Calculated properties

According to rev-vdW-DF2, ordered SnS0.25Se0.75 (#6) has a mean distance from the Sn site to its 3 nearest neighbours of 2.781 Å.